When Mn2FeAs (F-43m) (+3% biaxial strain in the (110) plane) is calculated with LDA, the DOS near EF (about ±0.2 eV) is 0.792 states/eV per atom, the average Fermi velocity is 1.667 10⁵ m/s, the spin polarisation in the vicinity of the Fermi level is 91.46 %, the maximum local spin moment is 2.453 μ_B, the magnetocrystalline anisotropy energy E_MCA (positive favors an easy axis) is 0.011 meV per atom and the MCA energy density (+ easy axis, − easy plane) is 0.158 MJ/m³.
We ran PBEsol on GaCo2Sc (Cmcm) (with the lattice vectors of ScPt2Ga) and found that its DOS near EF (about ±0.2 eV) is 1.090 states/eV per atom, its spin polarisation in the vicinity of the Fermi level is -48.76 % and its maximum local spin moment is 1.162 μ_B.
We ran PBEsol on Pd5YSe (P4/mmm) (uniaxial [001] strain of +3%) and found that its DOS near EF (about ±0.2 eV) is 0.436 states/eV per atom, its strain energy per atom is 3.816 meV per atom and its uniaxial stress σ (positive in tension) is 2.778 GPa.
We ran r²SCAN on Ir5Ru4 (I4/mmm) and found that its DOS near EF (about ±0.2 eV) is 0.867 states/eV per atom, its isotropic shear modulus μ (Hill approximation) is 244.1 GPa, its Young's modulus E in the Hill approximation is 597.6 GPa, its C11 is 709.1 GPa, its C12 is 139.2 GPa and its C13 is 235.1 GPa.
We ran WC on nickeline (NiAs) (P63/mmc) and found that its DOS near EF (about ±0.2 eV) is 0.571 states/eV per atom and its average Fermi velocity is 5.463 10⁵ m/s.
When W5Nb (C2/m) is calculated with PBEsol, the DOS near EF (about ±0.2 eV) is 0.406 states/eV per atom, the isotropic shear modulus μ (Hill approximation) is 142.8 GPa, the Young's modulus E in the Hill approximation is 369.5 GPa, the VRH Poisson's ratio is 0.294, the polycrystalline P-wave velocity is 5.277 km/s and the transverse sound velocity vt of the polycrystalline aggregate is 2.850 km/s.
When Ga3O (P6322) is calculated with WC, the DOS near EF (about ±0.2 eV) is 0.186 states/eV per atom.
When ZnV2O (Cmcm) (with the lattice vectors of Ti2ZnO) is calculated with PBEsol, the DOS near EF (about ±0.2 eV) is 0.693 states/eV per atom.
We ran r2SCAN+rVV10 on RhPdBi (P4/nmm) and found that its DOS near EF (about ±0.2 eV) is 0.342 states/eV per atom.
We ran r²SCAN on AlB2N2Sb (P3m1) (with the lattice vectors of AlB2N2As) and found that its DOS near EF (about ±0.2 eV) is 0.142 states/eV per atom.
We ran PBEsol+D3(BJ)+SOC on Cu7Ag (P-6m2) and found that its DOS near EF (about ±0.2 eV) is 0.322 states/eV per atom.
When RuHfSi (P-62m) is calculated with N12-SX, the DOS near EF (about ±0.2 eV) is 0.291 states/eV per atom.
When Zr2PdAg3Al2 (P3m1) is calculated with LDA, the DOS near EF (about ±0.2 eV) is 0.513 states/eV per atom.
When Mo4Ti3 (I4/mmm) is calculated with optB88-vdW, the DOS near EF (about ±0.2 eV) is 1.095 states/eV per atom.
We ran LDA on SnPt6Ta (P4/mmm) (biaxial ε∥ = -3%, (001) plane) and found that its DOS near EF (about ±0.2 eV) is 0.617 states/eV per atom.
When CoRh3 (P63/mmc) is calculated with PBEsol (remark: doubtful), the DOS near EF (about ±0.2 eV) is 1.279 states/eV per atom.
When Al3NiRu2 (P4/mmm) is calculated with rSCAN, the DOS near EF (about ±0.2 eV) is 0.531 states/eV per atom.
We ran r²SCAN on Ga2Al4FeSc2 (I4/mmm) (with the lattice vectors of Sc2FeAl4Si2) and found that its DOS near EF (about ±0.2 eV) is 0.454 states/eV per atom, its isotropic shear modulus μ (Hill approximation) is 59.57 GPa, its Young's modulus E in the Hill approximation is 151.6 GPa, its C11 is 194.5 GPa, its C12 is 66.44 GPa and its C13 is 65.15 GPa.
When Cu3AgCo2 (P4/mmm) is calculated with AM05, the DOS near EF (about ±0.2 eV) is 0.952 states/eV per atom, the spin polarisation in the vicinity of the Fermi level is -70.32 % and the maximum local spin moment is 1.653 μ_B.
When In3AuCa (I4mm) is calculated with LAK, the DOS near EF (about ±0.2 eV) is 0.295 states/eV per atom.
When MoZr2Ge6 (C222) is calculated with PBEsol, the DOS near EF (about ±0.2 eV) is 0.283 states/eV per atom, the isotropic shear modulus μ (Hill approximation) is 103.1 GPa, the Young's modulus E in the Hill approximation is 248.1 GPa, the VRH Poisson's ratio is 0.203, the polycrystalline P-wave velocity is 5.909 km/s and the transverse sound velocity vt of the polycrystalline aggregate is 3.606 km/s.
When GeSb2Se2Te2 (R-3m) is calculated with PBEsol, the DOS near EF (about ±0.2 eV) is 0.430 states/eV per atom.
We ran r²SCAN on GaMn6Ge (P4/mmm) (+2% biaxial strain in (100), no Poisson relaxation) and found that its DOS near EF (about ±0.2 eV) is 0.850 states/eV per atom, its spin polarisation in the vicinity of the Fermi level is -26.58 %, its maximum local spin moment is 3.808 μ_B, its strain energy per atom is 2.439 meV per atom and its average in-plane stress (tensile positive) is -3.463 GPa.
We ran r²SCAN on Ni7Fe3 (C2/m) (+4.5% biaxial strain in (001), no Poisson relaxation) and found that its DOS near EF (about ±0.2 eV) is 0.585 states/eV per atom, its spin polarisation in the vicinity of the Fermi level is -52.46 %, its maximum local spin moment is 3.293 μ_B, its strain energy per atom is 57.99 meV per atom and its average in-plane stress (tensile positive) is 16.87 GPa.
When AlRh2Nd2 (Immm) (P = 5 GPa) is calculated with BEEF-vdW, the DOS near EF (about ±0.2 eV) is 1.458 states/eV per atom, the spin polarisation in the vicinity of the Fermi level is 55.38 % and the maximum local spin moment is 3.132 μ_B.
We ran PBEsol+SOC on Co3Cr (Pmmn) (remark: doubtful) and found that its DOS near EF (about ±0.2 eV) is 0.961 states/eV per atom, its maximum local spin moment is 0.745 μ_B and its highest atom-resolved orbital moment mL in absolute value is 0.024 μ_B.
We ran LDA on Cd4Y (P21/m) (with the lattice vectors of YGa4) (remark: doubtful: a control may not isolate what it is meant to, or may not be quite as described) and found that its DOS near EF (about ±0.2 eV) is 0.608 states/eV per atom.
When Cs2LiMnCl6 (Fm-3m) is calculated with r²SCAN, the DOS near EF (about ±0.2 eV) is 0.344 states/eV per atom, the spin polarisation in the vicinity of the Fermi level is 100 % and the maximum local spin moment is 3.917 μ_B.
When InTe2 (P-3m1) is calculated with rVV10, the DOS near EF (about ±0.2 eV) is 0.621 states/eV per atom, the average Fermi velocity is 7.243 10⁵ m/s and the energy difference ΔE with respect to the Cmcm phase is 38.79 meV per atom.
We ran r²SCAN on Mg3LuTe4 (Cmmm) and found that its DOS near EF (about ±0.2 eV) is 0.357 states/eV per atom.
When LaDyNi4Ga2 (P-6m2) is calculated with PBEsol, the DOS near EF (about ±0.2 eV) is 1.375 states/eV per atom, the spin polarisation in the vicinity of the Fermi level is -57.03 % and the maximum local spin moment is 4.743 μ_B.
We ran LAK on HfTiGe (P4/nmm) and found that its DOS near EF (about ±0.2 eV) is 0.748 states/eV per atom.